How well do first-principles methods describe Cu2Al3 (P-3m1)?

Lattice constant a: experiment: 4.106 Å (τ3) | calculated: DFT-PBE 4.143 Å; DFT-PBEsol 4.098 Å; DFT-r2SCAN 4.1 Å
Lattice constant c: experiment: 5.094 Å (τ3) | calculated: DFT-PBE 5.045 Å; DFT-PBEsol 4.984 Å; DFT-r2SCAN 4.991 Å